Computed values

HoRh2P2 (I4/mmm) by r2SCAN (remark: 4f moments left out; the magnetic order is undecided) -> largest atom-resolved magnetic moment 0.29 μ_B, μ0M 0.00 T, magnitude of the spin polarisation P at the Fermi energy 0.00 %, FM stabilisation energy against the most favourable competing order -1 meV per magnetic atom
TaAsO4 (Cc, No. 9) by r2SCAN -> volumetric mass density 6.62 g/cm^3, energy above the convex hull of competing phases 34 meV/atom, E_coh per atom 5.96 eV atom⁻¹
Mn2SnO6 (P4_2/mnm, No. 136), (1 1 0) surface plane by r2SCAN -> IP 7.43 eV
Cu16AuIn8Al7S32 (P-4, No. 81) by r2SCANh -> theoretical band gap Eg 0.00 eV
Ba2Pt3 (Cmce, No. 64), (0 2 1) surface plane by r2SCAN+rVV10 -> E_surf 0.93 J/m2
Cu3AsSe2 (P-6m2, No. 187) by r2SCAN -> E_f -0.10 eV atom⁻¹
InTi4N5 (P-31m) by r2SCAN -> volumetric mass density 5.54 g/cm^3, energy above the convex hull of competing phases 43 meV/atom, E_coh per atom 6.06 eV atom⁻¹, total density of states (TDOS) at EF 0.25 per eV per atom
Y2Sc2SnSiO (P4/nmm, No. 129) by r2SCAN -> E_f -1.54 eV atom⁻¹
Zr8C5 (R-3m, No. 166) by r2SCAN -> E_f -0.83 eV atom⁻¹
TaTc24Ge4 (I-43m, No. 217), (3 1 0) surface plane by r2SCAN -> work function 4.46 eV
LiNiCuIn (Pmmm, No. 47) by r2SCAN -> atomic volume 13.6 Å³/atom
Ag8Mg16Ga7SnPS31 (Cm), (100) surface by r2SCAN (remark: may be polar) -> E_surf 0.60 J/m2
ThHfO4 (C2/c, No. 15), (0 1 0) surface plane, against: InP by HSE06, as a correction to r2SCAN (remark: about 0.9 eV less on a face of like energy) -> ionization energy (HSE06) 8.35 eV, EA (HSE06) 1.90 eV
Ag15InAl16Te8S24 (P1, No. 1) by r2SCANh -> theoretical band gap Eg 1.95 eV
V2B5 (R-3m, No. 166), (0001) surface plane by r2SCAN -> work function 6.52 eV
TiCo6Ge6 (P6/mmm), (0001) surface by r2SCAN -> work function 4.96 eV
Cs8PdI6 (P4/mmm, No. 123), (1 1 3) surface plane by r2SCAN+rVV10 -> E_surf 0.21 J/m2
HfSn3O8 (P2, No. 3) by r2SCAN+rVV10 -> modulus of rigidity 86 GPa, modulus of elasticity 227 GPa
Ge4Te3Se4 (P-1, No. 2) by HSE06 -> theoretical minimum vertical gap between the valence and conduction bands 0.66 eV, theoretical band gap in the presence of spin-orbit coupling 0.59 eV
Li3Sb(OH)6Cl2 (R-3m, No. 166), (0001) surface plane by r2SCAN+rVV10 -> E_surf 0.37 J/m2
Cs2TcO3F3 (P6_3mc, No. 186) by r2SCAN -> electronic contribution to the dielectric constant from r2SCAN 2.65
ZrCu (P4/nmm, No. 129) by r2SCAN -> average energy of a set of vacancies 1.57 eV
FeB-type zirconium monogermanide, dilute limit of Y doping by r2SCAN -> heat of solution of yttrium on the zirconium sublattice -1.52 eV, heat of solution of yttrium on the zirconium sublattice at the solubility limit 0.31 eV, relaxation volume of Y on the Zr site 6.7 Å^3
Sc7Hg4B12 (P-6m2, No. 187), (0001) surface plane by r2SCAN -> E_surf 0.34 J/m2
dilithium tungstate (Fd-3m, No. 227), ion: H, by: interstitial, directions: 1 by r2SCAN (on a learned potential's structures, which DFT didn't relax again where its forces were small, with any size correction from that potential's own relaxations) -> interstitial H migration barrier along the lowest-energy path 0.14 eV
BaLu2Se4 (Pnma), start: r²SCAN by GW (G0W0@r2SCAN) -> theoretical band gap Eg 2.66 eV
MnVO4 (Cmcm) by r2SCAN+U -> atomic volume 11.8 Å³/atom
HfTi7N8 (Fm-3m) by r2SCAN -> net spin moment 0.00 μB per atom
zinc orthogermanate (P4_122, No. 91) by r2SCAN+rVV10 -> conduction-band effective mass 0.27 m_e
sulvanite Cu3NbTe4 by r2SCAN -> electronic contribution to the dielectric constant from r2SCAN 8.96
Al2WO6 (P4_2/mnm, No. 136) by r2SCAN+U -> bulk modulus B0 242 GPa
Nb2FeNiSi2 (Pmc2_1, No. 26), (1 0 2) surface plane by r2SCAN -> E_surf 2.32 J/m2